{"formula": "CaAg3Zn2", "sg": "Cmmm", "xc": "r²SCAN+D3(BJ)-ATM", "volume [Å³ per atom]": 19}
{"formula": "InAl4P4Sb", "sg": "R3m", "case": "+1.5% uniaxial strain along [11-20]", "xc": "r2SCAN", "energy relative to the unstrained cell [meV/atom]": 1.788, "uniaxial stress, positive in tension [GPa]": 1.641}
{"formula": "CsPbSe3", "sg": "P-1", "xc": "PET-MAD-S 1.6+D3(BJ) (machine-learned potential)", "lowest optical phonon at the zone centre (negative if imaginary) [cm⁻¹]": 27.77}
{"formula": "ordered Mg0.25Zn0.75S", "sg": "Amm2", "xc": "r²SCAN+D3(BJ)", "remark": "doubtful: it includes the strain energy of another functional's geometry", "formation energy [eV per atom]": -1.2}
{"formula": "BaFeZnF6", "sg": "P312", "xc": "HSE06", "calculated band gap [eV]": 3.3}
{"formula": "TaTi3C2Si2", "sg": "Pmm2", "xc": "HSE06", "calculated band gap [eV]": 0.0}
{"formula": "Sc3Co2Sn", "sg": "P4/mmm", "xc": "PBEsol", "magnetic moment [μB per atom]": 0.0}
{"formula": "Pd4Sn", "sg": "Cmmm", "xc": "PBEsol", "remark": "without LO-TO splitting", "highest zone-center phonon [cm⁻¹]": 218}
{"formula": "InHgF3", "sg": "Pm-3m", "xc": "PET-MAD-S 1.6 (machine-learned potential)", "remark": "without LO-TO splitting", "highest zone-center phonon [cm⁻¹]": 394}
{"formula": "YAu2Zn3", "sg": "P6/mmm", "xc": "PBEsol", "formation energy [eV per atom]": -0.5}
{"formula": "AgBTeSe", "sg": "I212121", "xc": "HSE06", "highest zone-centre vibration of the computed cell [cm⁻¹]": 587.4}
{"formula": "Ag2CuGeS4", "sg": "I-4", "xc": "r2SCAN", "formation energy [eV per atom]": -0.3}